First-principles data

Q: What does r2SCAN give for the rhodium tantalum oxide RhTaO4 (Imma)?
A: The formation energy is -2.15 eV/atom.

Task: estimate the r²SCAN+rVV10 result for the lithium silver phosphide Li2AgP (P6_3/mmc).
Answer: formation energy -0.53 eV/atom

Task: estimate the r2SCAN result for the strontium calcium cobalt nitride SrCaCo2N2 (Pmmm).
Answer: formation energy -0.64 eV/atom

Task: estimate the vdW-DF3-opt2 result for tetragonal BiOBr (P4/nmm).
Answer: formation energy -1.24 eV/atom
When it is measured, the formation enthalpy is -297 kJ/mol.

Task: estimate the PBE result for the dysprosium gold aluminum silicide Dy2AuAl6Si4 (R-3m).
Answer: formation energy -0.39 eV/atom

Q: What does r2SCAN give for AcSiO2N (P2_1)?
A: The formation energy is -2.78 eV/atom.

Task: estimate the HSE06 result for LaAl(BO3)2 (R32).
Answer: formation energy -2.96 eV/atom

Task: estimate the r2SCAN result for LaRu3Si2 (Imma).
Answer: formation energy -0.68 eV/atom

Q: What does r2SCAN give for the sodium calcium zirconium fluoride NaCaZr2F11 (C2/m)?
A: The formation energy is -3.97 eV/atom.

Q: What does HSE06 give for the thallium lead fluoride Tl2PbF6 (P-3m1)?
A: The formation energy is -1.97 eV/atom.

Q: What does r2SCAN give for the cesium lead fluoride Cs2PbF6 (Fm-3m)?
A: The formation energy is -2.63 eV/atom.

Task: estimate the PBE result for intermetallic TaW2Re (Pnma).
Answer: formation energy -0.14 eV/atom

Task: estimate the PBE result for the cesium zirconium selenide Cs4ZrSe4 (P-42_1c).
Answer: formation energy -1.32 eV/atom

Task: estimate the r²SCAN+U+rVV10 result for the lithium cadmium titanium chloride LiCd13Ti6Cl38 (P1).
Answer: formation energy -1.49 eV/atom

Task: estimate the r²SCAN+U result for the potassium nickel palladium fluoride K2NiPdF6 (P4/m).
Answer: formation energy -2.39 eV/atom

Q: What does PBE give for HoPt3 (Pm-3m)?
A: The formation energy is -1.03 eV/atom.

Q: What does r²SCAN+rVV10 give for the lithium chromium fluoride Li2CrF6 (P4_2/mnm)?
A: The formation energy is -3.03 eV/atom.

Task: estimate the r²SCAN+D4 result for NaCl-type LiI.
Answer: formation energy -1.37 eV/atom
As measured, it has a formation enthalpy of -271 kJ/mol (cubic).

Task: estimate the HSEsol result for gamma-CuBr (F-43m).
Answer: formation energy -0.49 eV/atom
As measured, CuBr (F-43m) has a formation enthalpy of -104.6 kJ/mol (298 K).

Q: What does r2SCAN give for Sc6ZnGa (Amm2)?
A: The formation energy is -0.27 eV/atom.

Task: estimate the PBE result for CoBO3 (R-3c).
Answer: formation energy -1.61 eV/atom

Q: What does r2SCAN give for K2SnF6 (P-3m1)?
A: The formation energy is -2.99 eV/atom.

Task: estimate the r2SCAN result for the molybdenum chromium boride MoCrB4 (P-6m2).
Answer: formation energy -0.24 eV/atom

Q: What does r2SCAN give for the barium osmium iridium phosphide BaOs2Ir4P2 (I4/mmm) (non-spin-polarized)?
A: The formation energy is -0.52 eV/atom.

Q: What does r²SCAN+D4 give for H2SeO2Cl2 (P1)?
A: The formation energy is -0.76 eV/atom.

Q: What does r2SCAN give for the palladium chromium telluride PdCrTe2 (P-3m1)?
A: The formation energy is -0.34 eV/atom.

Q: What does r²SCAN+U give for the lithium copper nickel fluoride LiCuNiF6 (R3)?
A: The formation energy is -2.23 eV/atom.

Task: estimate the r2SCAN result for Ra2LaBiO6 (R-3).
Answer: formation energy -2.55 eV/atom

Q: What does optB86b-vdW give for the holmium yttrium scandium oxide HoYSc2O6 (Amm2)?
A: The formation energy is -3.75 eV/atom.

Q: What does r2SCAN give for ThTc2O6 (R32)?
A: The formation energy is -2.33 eV/atom.

Q: What does r²SCAN+U give for orthorhombic Cr2Mo3O12?
A: The formation energy is -2.06 eV/atom.

Task: estimate the r²SCAN+U result for Fe2OF4 (P-1).
Answer: formation energy -2.40 eV/atom